Calculated properties

Formula; Symmetry; System; Functional; Remark; Result; experimental value
SbVTeSe3; -; 2D slab; SevenNet-0 (machine-learned potential); -; ΔE_mix vs. isostructural 2D SbVSe4 and 2D SbVTe4 -6.417 meV/atom; -
WZ AlAs; -; (10-10)-oriented surface, 14.0 Å film; HSE06@PBE; -; computed Eg^dir 2.306 eV; bulk AlAs (zincblende, F-43m): smallest direct gap = 3.03 eV (300 K, excitonic gap, photoluminescence)
PtPdSi2; Pmc21, orthorhombic; (010)-oriented surface, 11.9 Å film; LDA; -; work function Φ 5.0 eV; -
RuIr; P-6m2, hexagonal; (11-20)-oriented surface, 6.8 Å film; PBE; -; work function Φ 4.7 eV; -
α-Si3N4; P31c, trigonal; Ga substitutional on Si (Ga_Si) (site 2 of 2), 1 in 12; MACE-MPA-0+D3(BJ) (machine-learned potential); -; ΔE_sub 3.0 eV; -
Sn8Se7S; Cm; -; MACE-MPA-0 (machine-learned potential); doubtful: it includes the strain energy of another functional's geometry; E_mix (ref. SnS and SnSe, both Pnma) 0.801 meV/atom; -
TlBi2; P6/mmm, hexagonal; neutral Bi monovacancy (V_Bi), 36-atom cell; PBE+D3(BJ); -; density of electronic states g(E) within roughly 0.4 eV on either side of the Fermi level 0.434 states/eV per atom; -
NbSnS4; P2/m, monoclinic; 2D slab, 1 layer; LDA; -; work function Φ 5.9 eV; -